DFT results

[PBEsol on HSE06 geometries] monoclinic ZrO2 (space group P21/c), Hf on Zr's site next to Mg on Zr's site, charge -1, spin 1/2, about C1 symmetry, nucleus: O with 2 Zr at 1.99 to 2.02 Å and 1 Mg at 2.14 Å, 2.77 Å from the atom with the most spin (remark: this charge is never the stable one): isotropic ¹⁷O hyperfine constant A_iso = -3.61 MHz, anisotropic ¹⁷O hyperfine coupling constant b (A∥ = a + 2b) = -9.46 MHz, ¹⁷O nuclear quadrupole coupling e²Qq/h = 1.26 MHz, N↑ − N↓ in the atom's Voronoi cell = 0.060 electrons
[r2SCAN+rVV10] polar Pca2₁ phase of HfO2 with 3.12 cat.% Be and compensating vacancies on 1.56% of O sites, (001) film, +2% biaxial strain, one Hf31BeO63 SQS, lowest-barrier unconstrained switching path found, 32 f.u. (remark: not checked against measurements; the path passes a structure below both polar states): polarization switching barrier = 21.8 meV per formula unit
[rev-vdW-DF2] reaction AlH2(N(CH3)2)* → AlH2* + N(CH3)2* on Al/Cu-terminated θ-CuAl2(101) (remark: this method puts whole depositions too far uphill): energy change of the surface reaction, each species adsorbed on its own = 0.36 eV
[optB88-vdW//rev-vdW-DF2] conversion of adsorbed CH3OH and adsorbed chlorine into adsorbed CH3O and adsorbed HCl on Rh(100) (remark: the same calculation in rev-vdW-DF2 missed its lab check; freeing the products takes more than this barrier; the path's real top is probably higher; only an estimate, as no saddle converged; a reactant or product has no intact minimum): E_a relative to separately adsorbed reactants = 1.35 eV
[harmonic transition-state theory on optB88-vdW//rev-vdW-DF2] the reaction CH2CHC* → CHCHC* + H* on Pt(111) (remark: the same calculation in rev-vdW-DF2 missed its lab check on barriers): log10 of the forward rate coefficient in s⁻¹ at 200 °C = 1.8, log10 of the forward rate coefficient in s⁻¹ at 300 °C = 3.8, log10 of the forward rate coefficient in s⁻¹ at 400 °C = 5.3, log10 of the reverse rate constant in s⁻¹ at 300 °C, per site at unit coverages = 6.7
[rev-vdW-DF2] bare (110)-oriented Mo, band of the antisymmetric C-H stretch of CH3 bonded to C (6 modes per cell) at the reacting site after the step SiH3(NiPr2) → SiH3* + NiPr2*, 1.1 nm² surface cell (remark: the product may have lower forms): average length of the stretching bonds = 1.101 angstrom
[HSE06 on r2SCAN geometries] a-InGaZnO (In:Ga:Zn = 4:1:1), In atom (bonded to 6 O; to 5 O without the defect; 2.62 Å from the defect) at two interstitial H from a split H2 (charge 0; as one H on metal and a hydroxyl; the metals nearest to either H are In at 1.8 Å, In at 2.6 Å, In at 2.6 Å, In at 2.6 Å and In at 2.7 Å) (remark: such values missed their lab check, which had only other elements; a learned potential made the glass): ¹¹⁵In quadrupolar coupling constant C_Q = -168 MHz
[HSE06 on r2SCAN geometries] a-InGaZnO (In:Ga:Zn = 3:2:1), O atom (bonded to 2 In and 1 Ga; 3.28 Å from the defect) at interstitial H (charge -1; as a hydroxyl; nearest metals Ga at 2.5 Å, In at 2.7 Å, In at 2.9 Å, In at 2.9 Å and In at 3.0 Å) (remark: such values missed their lab check; a learned potential made the glass; it may ionize in a larger cell; metals trap two of the electrons, and in HSE06 such forms are almost never as stable as charge +1; includes a lasting rearrangement of the glass): C_Q (e²qQ/h) of ¹⁷O = 4.56 MHz
[r2SCAN+rVV10] rock-salt PbS, substitutional nitrogen impurity at the sulfur site: QTAIM charge of the N atom with the defect in the -1 charge state = -1.39 e
[r2SCAN on HSE06 geometries] orthorhombic hafnium oxide (HfO2) (space group Pca2_1), oxygen interstitial adjacent to a substitutional silicon impurity at the hafnium site, charge -1, spin 1/2, about C1 symmetry, nucleus: O with 1 Si at 1.76 Å, 1 O at 1.98 Å and 2 Hf at 2.13 to 2.26 Å, part of the defect and with the most spin (remark: this charge is never the stable one; the electron may be partly the host's own; the sign means little, as η is near 1): ¹⁷O nuclear quadrupole coupling e²Qq/h = -5.28 MHz
[rev-vdW-DF2//r2SCAN+rVV10] GaAs (110) surface, bare before adsorption, with 13.3 × 10¹⁴ O atoms/cm² adsorbed, reaction 1/2 O2(g) → O(surface), 1.35 nm² supercell (remark: r2SCAN+rVV10 missed its lab check on metals; a rebuilt layer, which a real surface needn't reach): integral reaction energy at this coverage, averaged from zero coverage = -2.45 eV, coverage-averaged reaction energy, 8.9 nm⁻² → this coverage = -2.40 eV
[PBE0-D3(BJ)/SMD//B3LYP-D4 with no outer waters] conversion of [Cu(H2O)6]²⁺ to dissolved [Cu(C4H5NO4)(H2O)2] in water with uptake of one C4H5NO4²⁻ and loss of 4 H2O, ligand, in any protonation state: L-aspartate (remark: the same calculation in ωB97M-V/SMD missed its lab check; the method's mean absolute error on like measurements is 10.0 log units): log10 of the complex formation constant at 25 °C = 23.1
[DFT (r2SCAN)] wurtzite ZnO (space group P63mc), Li on Zn's site next to S on O's site, in its lowest form at each charge (remark: not checked against measurements): lowest eigenvalue of the elastic dipole tensor in charge state +1, with the Fermi level at the VBM (positive for lattice expansion) = 3.6 eV, intermediate principal component of the defect elastic dipole in charge state +1, Fermi energy at the valence-band maximum, positive for a defect that expands the host = 11.7 eV, highest principal component of the elastic dipole tensor, P_max (charge state +1, Fermi level at the valence band maximum, positive for expansion of the host) = 15.5 eV
[ωB97X-D3(BJ)] the reactant complex of the gas-phase ligand exchange Ru(EtCp)(dmpd) + AlCl3 → Ru(EtCp)Cl + Al(dmpd)Cl2, singlet; dmpd: 2,4-dimethylpentadienyl: S − ΣS(free reactants) at 298 K, 1 bar = -191.4 J/(mol K), length of the additional Ru-Al bond between the two reactants = 2.60 angstrom, Mayer bond order (MBO) of the additional Ru–Al bond linking the reactants = 0.35, Hirshfeld charge of the first reactant fragment = 0.51 e
[r2SCAN+rVV10] short-circuited TaC(111)/ZnO(0001)/TaC(111) capacitor with a wurtzite film and C-terminated electrodes, thickness: 8 cation planes, electrodes: TaC (B1) strained to the film, model: abrupt single-domain, plane numbering: along P (remark: not checked against measurements): out-of-plane polar cation–anion displacement in cation layer 7 = 0.66 angstrom, out-of-plane polar cation–anion displacement in cation layer 8 = 0.70 angstrom
[DFT (r2SCAN)] amorphous In-Ga-Zn oxide (In:Ga:Zn = 2:3:1), In atom (bonded to 6 O; 3.97 Å from the defect) at interstitial H (charge -1; as a hydroxyl; nearest metals Zn at 2.3 Å, Zn at 2.4 Å, Ga at 2.5 Å, Ga at 2.6 Å and Zn at 2.7 Å) (remark: not checked against measurements; a learned potential made the glass; metals trap two of the electrons, and in HSE06 such forms are almost never as stable as charge +1; without the cell's charged background, about 0.2 eV higher per unit of positive charge; with the core hole its sign may differ): In 1s BE shift (initial state only) vs. mean In BE of the defect-free film = 0.01 eV, In 1s binding energy shift without final-state effects, relative to the same atom in the absence of the defect = 0.11 eV
[ωB97M-V/SMD//B3LYP-D4 with no outer waters] Ge(C4H4O5)(OH)3⁻ (aq), trigonal bipyramidal, singlet, ligand bound by 1 alcohol O and 1 carboxyl O, protonated at carboxyl O; ligand, in any protonation state: L-malate: intrinsic atomic orbital partial charge on germanium = 1.72 e, intrinsic atomic orbital charge on the L-malate ligand = -1.22 e, mean IAO fragment charge per hydroxido ligand = -0.50 e, highest IAO charge on any H atom = 0.406 e
[DFT (r2SCAN)] OsAl (space group Pm-3m), Hf migration by the vacancy mechanism, starting from Hf on Os's site and a vacancy of Os, whose lowest pair has Hf moved to Al's site (remark: not checked against measurements; the host rearranges differently round the pair and the lone vacancy): E_b(solute–vacancy), with E_b > 0 for attraction = 0.61 eV
[PBEsol ΔSCF on r2SCAN geometries] beta-Ga2O3, substitutional zinc impurity at the gallium site adjacent to a substitutional silicon impurity at the gallium site, charge 0, on the Ga site with 4 O at 1.84 to 1.87 Å, atom: Si with 4 O at 1.62 to 1.67 Å, part of the defect (remark: such values missed their lab check; the frozen core may make Si's shifts 10 to 20% too large): ΔE_B(Si 2p) relative to Si_Ga (q = +1) = -0.50 eV
[HSE06 on r2SCAN geometries] amorphous In-Ga mixed oxide with a molar In-to-Ga ratio of 1:5, O atom (bonded to 1 In and 2 Ga; 3.93 Å from the defect) at an O vacancy (charge +2; the missing O was bonded to 3 Ga; nearest metals Ga at 2.2 Å, Ga at 2.3 Å, Ga at 2.3 Å, Ga at 3.4 Å and In at 3.4 Å) (remark: such values missed their lab check; a learned potential made the glass): C_Q (e²qQ/h) of ¹⁷O = 4.99 MHz
[r2SCAN on HSE06 geometries] β-Si3N4, substitutional magnesium impurity at the silicon site adjacent to a substitutional hafnium impurity at the silicon site, charge -1, spin 1/2, about Cs symmetry, nucleus: Si with 4 N at 1.69 to 1.72 Å, 1.69 Å from the atom with the most spin (remark: the isotropic part lacks core polarization): isotropic hyperfine interaction with the ²⁹Si nucleus = 27.7 MHz, ²⁹Si anisotropic HFCC A_aniso (A∥ = A_iso + 2A_aniso) = 0.46 MHz
[r2SCAN+rVV10] polar Pca2₁ phase of HfO2 with 6.25 cat.% Mg and compensating vacancies on 3.12% of O sites, (001) film, -2% biaxial strain, Hf30Mg2O62 SQS cell, single domain, axis 1 = long axis, axis 3 ∥ P (fluorite reference) (remark: not checked against measurements): piezoelectric tensor component e33 = -0.12 C m⁻², piezoelectric tensor component e31 = 0.28 C m⁻², piezoelectric tensor component e32 = -1.19 C m⁻², piezoelectric tensor component e15 = 0.32 C m⁻², piezoelectric tensor component e24 = 1.00 C m⁻²
[DFT (r2SCAN)] A-type La2O3, lanthanum vacancy adjacent to a substitutional nitrogen impurity at the oxygen site, charge +4, at a 4-fold site of O, C1 symmetry, local vibrational mode: the 3rd highest of 6, mostly of atoms other than the defect's N (remark: its lab check passed, but had no case like this): harmonic ¹⁴N → ¹⁵N isotope shift for the defect N atom = -1.1 1/cm
[HSE06 on r2SCAN geometries] amorphous In-Ga-Zn oxide (In:Ga:Zn = 1:1:2), O atom (bonded to 1 In and 2 Zn; 1.73 Å from the defect) at interstitial H (charge +1; as a hydroxyl; nearest metals Zn at 2.5 Å, Zn at 2.5 Å, In at 2.7 Å, In at 2.7 Å and In at 2.7 Å) (remark: such values missed their lab check; a learned potential made the glass; includes a lasting rearrangement of the glass): C_Q (e²qQ/h) of ¹⁷O = 3.92 MHz